Computed values

As8CoFe3Rh4 (Cm, No. 8) by PET-OMat-S (machine-learned potential) -> VRH shear modulus G 62.97 GPa, Hill-averaged Young's modulus 165.3 GPa, highest zone-center phonon frequency of the computed cell 291.6 cm^-1, ΔH_mix relative to CoRhAs2 (Pmn21) and FeRhAs2 (Pmn21) -2.507 meV atom⁻¹, Poisson's ratio from the Hill-averaged bulk and shear moduli 0.312, polycrystalline P-wave velocity 5.146 km s⁻¹
BaScAuSe3 (P21/m), (010) surface, 8.1 Å film by r2SCAN -> ionisation energy 5.09 eV
Pd2B (Pnnm), (010) surface, 10.2 Å film by r2SCAN -> workfunction 4.50 eV
HfMoSi6Ti (P2, No. 3), neutral antisite hafnium on the molybdenum sublattice, cell size N_atoms = 36 by r²SCAN+SOC -> density of electronic states g(E) within roughly 0.4 eV on either side of the Fermi level 0.271 states/eV per atom
GaTi3Zn2 (110) surface (P4/mmm, No. 123), 4.0 Å thick layer by PBEsol -> density of electronic states g(E) within roughly 0.2 eV on either side of the Fermi level 1.938 states/eV per atom
Sr5Ga2 (C2/c) by PBEsol -> density of electronic states g(E) within roughly 0.4 eV on either side of the Fermi level 1.063 states/eV per atom
Bi2Sb3TeY6 (C2/m, No. 12) by r2SCAN -> cell length a 19.24 Å, unit-cell parameter b 4.414 Å, c-axis length 8.828 Å
Cr4MoNb (F-43m, No. 216), substitutional vanadium impurity at the molybdenum site, 1/4 substitution by PBEsol -> density of electronic states g(E) within roughly 0.4 eV on either side of the Fermi level 1.268 states/eV per atom
AuBr2K2Rb (Imm2, No. 44) by MACE-MPA-0 (machine-learned potential) -> atomic volume 39.3 Å3/atom
CaNiSrZn (R3m, No. 160) by r2SCAN (remark: doubtful) -> mean magnitude of the group velocity on the Fermi surface 4.317 10⁵ m/s
As2W (C2/m, No. 12), substitutional gold impurity at the tungsten site, 1/12 substitution by r2SCAN -> density of electronic states g(E) within roughly 0.4 eV on either side of the Fermi level 0.403 states/eV per atom
AgKMgS2 (P2/c, No. 13), neutral interstitial oxygen atom, supercell size: 40 atoms, reference: pure elements by r2SCAN -> formation enthalpy -1.00 eV
Ca2Ge3Pd4Sc (P-4m2, No. 115), substitutional antimony impurity at the germanium site (8-fold site), with 16.7% antimony by AM05 -> density of electronic states g(E) within roughly 0.4 eV on either side of the Fermi level 0.551 states/eV per atom
NiO4Ta (110) surface (I41md, No. 109), 9.3 Å thick layer by r²SCAN+rVV10 -> maximum spin magnetic moment on a single atom 0.957 μB
Janus SnSSe (P3m1), sheet, 1 layer by rev-vdW-DF2 -> ΔHf -0.34 eV atom⁻¹
Au3BiNa2RbSb (R3m, No. 160) by WC (remark: doubtful: it includes the strain energy of another functional's geometry) -> ΔH_mix relative to RbNa2Au3Bi2 (R-3m) and RbNa2Au3Sb2 (R-3m) 1.201 meV atom⁻¹